Calculated properties

hexagonal TiGe in P6_3/mmc, no. 194 by r2SCAN → resistivity–mean free path product in the basal plane 43.08 10⁻¹⁶ Ω m², c-axis resistivity–mean free path product 32.05 10⁻¹⁶ Ω m²
ZrAs in R3m by PBEsol → resistivity–mean free path product in the basal plane 43.69 10⁻¹⁶ Ω m², c-axis resistivity–mean free path product 71.19 10⁻¹⁶ Ω m²
tetragonal TaIr2Cu in P4/mmm, no. 123 by r2SCAN → resistivity–mean free path product in the basal plane 25.48 10⁻¹⁶ Ω m², c-axis resistivity–mean free path product 29.05 10⁻¹⁶ Ω m²
WPtNi in I4mm by r2SCAN+rVV10 → resistivity–mean free path product in the basal plane 6.432 10⁻¹⁶ Ω m², c-axis resistivity–mean free path product 9.766 10⁻¹⁶ Ω m²
tetragonal Ti3Ni in P4/mmm, no. 123 by PBEsol → resistivity–mean free path product in the basal plane 10.34 10⁻¹⁶ Ω m², c-axis resistivity–mean free path product 12.91 10⁻¹⁶ Ω m²
tetragonal PtCuAl2 in I4/mmm, no. 139 by r2SCAN → resistivity–mean free path product in the basal plane 10.79 10⁻¹⁶ Ω m², c-axis resistivity–mean free path product 10.56 10⁻¹⁶ Ω m²
tetragonal Sc2PdRh in P4/mmm, no. 123 by r2SCAN → resistivity–mean free path product in the basal plane 13.82 10⁻¹⁶ Ω m², c-axis resistivity–mean free path product 7.917 10⁻¹⁶ Ω m²
tetragonal YTiNbIr2 in I-4m2, no. 119 by PBEsol → resistivity–mean free path product in the basal plane 12.78 10⁻¹⁶ Ω m², c-axis resistivity–mean free path product 18.48 10⁻¹⁶ Ω m², isotropic Poisson ratio (VRH) 0.364, isotropic aggregate V_P 4.750 km/s, speed of sound (shear waves, polycrystal) 2.198 km/s, Debye temperature from elastic constants 274.2 K
trigonal RuPt in P-3m1, no. 164, constrained to the RuNi lattice by PBEsol → resistivity–mean free path product in the basal plane 4.350 10⁻¹⁶ Ω m², c-axis resistivity–mean free path product 5.021 10⁻¹⁶ Ω m²
tetragonal YZr3 in P4/mmm, no. 123 by PBEsol → resistivity–mean free path product in the basal plane 9.927 10⁻¹⁶ Ω m², c-axis resistivity–mean free path product 9.634 10⁻¹⁶ Ω m²
trigonal BaLaCu2Ge2 in P-3m1, no. 164 by PBEsol → resistivity–mean free path product in the basal plane 16.21 10⁻¹⁶ Ω m², c-axis resistivity–mean free path product 84.60 10⁻¹⁶ Ω m², isotropic Poisson ratio (VRH) 0.305, isotropic aggregate V_P 3.997 km/s, speed of sound (shear waves, polycrystal) 2.117 km/s, Debye temperature from elastic constants 247.1 K
trigonal BaScCu2Ge2 in P-3m1, no. 164 by PBEsol → resistivity–mean free path product in the basal plane 21.00 10⁻¹⁶ Ω m², c-axis resistivity–mean free path product 31.71 10⁻¹⁶ Ω m², isotropic Poisson ratio (VRH) 0.236, isotropic aggregate V_P 4.677 km/s, speed of sound (shear waves, polycrystal) 2.749 km/s, Debye temperature from elastic constants 333.7 K
tetragonal TiRuCoP2 in I-4m2, no. 119 by PBEsol → resistivity–mean free path product in the basal plane 15.56 10⁻¹⁶ Ω m², c-axis resistivity–mean free path product 8.352 10⁻¹⁶ Ω m², isotropic Poisson ratio (VRH) 0.358, isotropic aggregate V_P 6.714 km/s, speed of sound (shear waves, polycrystal) 3.156 km/s, Debye temperature from elastic constants 451.7 K
fcc platinum, +1.5% isotropic strain within the (111) plane by LDA (VWN) → resistivity–mean free path product in the basal plane 3.837 10⁻¹⁶ Ω m², c-axis resistivity–mean free path product 3.174 10⁻¹⁶ Ω m²
trigonal HfZrRuN3 in P3m1, no. 156 by PBEsol → resistivity–mean free path product in the basal plane 13.92 10⁻¹⁶ Ω m², c-axis resistivity–mean free path product 10.10 10⁻¹⁶ Ω m², isotropic Poisson ratio (VRH) 0.264, isotropic aggregate V_P 6.989 km/s, speed of sound (shear waves, polycrystal) 3.956 km/s, Debye temperature from elastic constants 592.9 K
tetragonal HfMgAl2 in P4/mmm, no. 123 by r2SCAN → resistivity–mean free path product in the basal plane 16.23 10⁻¹⁶ Ω m², c-axis resistivity–mean free path product 14.97 10⁻¹⁶ Ω m²
rhombohedral BaSrCuZn in R3m, no. 160 by PBEsol → resistivity–mean free path product in the basal plane 15.70 10⁻¹⁶ Ω m², c-axis resistivity–mean free path product 24.39 10⁻¹⁶ Ω m², isotropic Poisson ratio (VRH) 0.313, isotropic aggregate V_P 2.625 km/s, speed of sound (shear waves, polycrystal) 1.371 km/s, Debye temperature from elastic constants 141.9 K
tetragonal MgZr2Ti in P4/mmm, no. 123 by PBEsol → resistivity–mean free path product in the basal plane 13.00 10⁻¹⁶ Ω m², c-axis resistivity–mean free path product 14.39 10⁻¹⁶ Ω m², isotropic Poisson ratio (VRH) 0.296, isotropic aggregate V_P 5.015 km/s, speed of sound (shear waves, polycrystal) 2.701 km/s, Debye temperature from elastic constants 325.9 K
Ni2AuIn in P4/mmm, on the lattice of Pd2AuIn by r2SCAN → resistivity–mean free path product in the basal plane 33.29 10⁻¹⁶ Ω m², c-axis resistivity–mean free path product 21.34 10⁻¹⁶ Ω m²
δ′-niobium nitride by PBEsol → resistivity–mean free path product in the basal plane 24.00 10⁻¹⁶ Ω m², c-axis resistivity–mean free path product 16.30 10⁻¹⁶ Ω m²
rhombohedral GaAlNAs in R3m, no. 160 by PBEsol → resistivity–mean free path product in the basal plane 28.63 10⁻¹⁶ Ω m², c-axis resistivity–mean free path product 44.34 10⁻¹⁶ Ω m²
RuAu in P-3m1 by r2SCAN → resistivity–mean free path product in the basal plane 5.942 10⁻¹⁶ Ω m², c-axis resistivity–mean free path product 22.64 10⁻¹⁶ Ω m²
ZnAg in R-3m by r2SCAN → resistivity–mean free path product in the basal plane 8.587 10⁻¹⁶ Ω m², c-axis resistivity–mean free path product 8.358 10⁻¹⁶ Ω m²
hexagonal LaRhGe in P-6m2, no. 187, constrained to the LaNiGe lattice by r2SCAN → resistivity–mean free path product in the basal plane 11.75 10⁻¹⁶ Ω m², c-axis resistivity–mean free path product 15.23 10⁻¹⁶ Ω m²
hexagonal TaCu in P-6m2, no. 187, constrained to the TaAl lattice by r2SCAN → resistivity–mean free path product in the basal plane 12.68 10⁻¹⁶ Ω m², c-axis resistivity–mean free path product 11.88 10⁻¹⁶ Ω m²
tetragonal BaMgAl3 in I-4m2, no. 119 by PBEsol → resistivity–mean free path product in the basal plane 19.06 10⁻¹⁶ Ω m², c-axis resistivity–mean free path product 30.04 10⁻¹⁶ Ω m², isotropic Poisson ratio (VRH) 0.204, isotropic aggregate V_P 5.401 km/s, speed of sound (shear waves, polycrystal) 3.292 km/s, Debye temperature from elastic constants 373.0 K
hexagonal TaSi in P-6m2, no. 187 by r2SCAN → resistivity–mean free path product in the basal plane 10.65 10⁻¹⁶ Ω m², c-axis resistivity–mean free path product 12.82 10⁻¹⁶ Ω m²
tetragonal Ru2GaP in P4/mmm, no. 123 by r2SCAN → resistivity–mean free path product in the basal plane 10.90 10⁻¹⁶ Ω m², c-axis resistivity–mean free path product 17.21 10⁻¹⁶ Ω m²
tetragonal Sc4HfRu in P4/mmm, no. 123 by PBEsol → resistivity–mean free path product in the basal plane 13.05 10⁻¹⁶ Ω m², c-axis resistivity–mean free path product 23.10 10⁻¹⁶ Ω m², isotropic Poisson ratio (VRH) 0.291, isotropic aggregate V_P 4.569 km/s, speed of sound (shear waves, polycrystal) 2.482 km/s, Debye temperature from elastic constants 298.8 K
tetragonal Ti2ZnGa in I4/mmm, no. 139, constrained to the Ti2ZnSn lattice by r2SCAN → resistivity–mean free path product in the basal plane 8.973 10⁻¹⁶ Ω m², c-axis resistivity–mean free path product 14.17 10⁻¹⁶ Ω m²
rhombohedral HfZrGe2 in R-3m, no. 166, constrained to the HfTiGe2 lattice by r2SCAN → resistivity–mean free path product in the basal plane 37.65 10⁻¹⁶ Ω m², c-axis resistivity–mean free path product 29.42 10⁻¹⁶ Ω m²
AgIn in P63/mmc by PBEsol → resistivity–mean free path product in the basal plane 8.500 10⁻¹⁶ Ω m², c-axis resistivity–mean free path product 9.657 10⁻¹⁶ Ω m²